crystal & case & functional & electronic energy of the sextet relative to the doublet [eV] & electronic energy of the quartet relative to the doublet [eV] \\
\hline
gaseous MnCp(CO)2(OH2)⁺ & doublet, cation of: aquadicarbonyl(cyclopentadienyl)manganese & PBE0-D3(BJ)//ωB97X-D3(BJ) & 0.38 & 0.45 \\